Task: estimate the r²SCAN with semicore states result for an In atom (bonded to 4 O at 2.03 to 2.11 Å) in InGaZnO4 in the amorphous phase (defect-free, quenched sample 4) (remark: such values missed their lab check, which had only other elements; a learned potential made the glass).
Answer: quadrupole coupling C_Q of ¹¹⁵In 241 MHz